Computed values

formula & space group & theory & highest vibration at Γ, with the longitudinal shift [cm⁻¹] \\
\hline
neodymium chromium oxide NdCrO3 & Pnma & r2SCAN, with HSE06's ε∞ & 718 \\
CaLaCrMoO6 & Pc & r2SCAN+U, with HSE06's ε∞ & 755 \\
alpha-Gd2Mo3O12 & - & r2SCAN, with HSE06's ε∞ & 963 \\
pyrochlore Y2Cr2O7 & - & r2SCAN+U, with HSE06's ε∞ & 746 \\